DFT results

Formula	Symmetry	Theory	E<sub>f</sub> [eV atom⁻¹]
TiSi<sub>4</sub>C<sub>5</sub>	R3m	PBEsol	-0.2
NiMo<sub>3</sub>	Pm-3n	TM	0.1